First-principles data

We ran HSE06 with spin-orbit coupling where it matters, averaged at 300 K on WMoSe<sub>4</sub> (space group P-6m2, #187) and found that its ⟨m<sub>h</sub>*⟩ (HSE06) is 0.73 m_e.